Simulation summary

With r2SCAN, we obtain for Ga2Au2Co5 (#139) (remark: the magnetic order is undecided) a magnetic moment per atom of 0.9 μB/atom.